DFT results

[rev-vdW-DF2//r²SCAN+rVV10] a-HfO₂ (6.7 OH/nm²), inhibitor layer of 1-octanethiol (bound by OctSH + OH* → C8H17S* + H2O), surface cell area 1.19 nm² (remark: r2SCAN+rVV10 missed its lab check on layers' densities and losses; one patch of a glass that a learned potential made; the full layer is unfavourable at 200 °C and 100 Pa): saturation uptake per unit area, until sites run out or further molecules gain over 0.7 eV less than the first = 4.2 molecules per nm²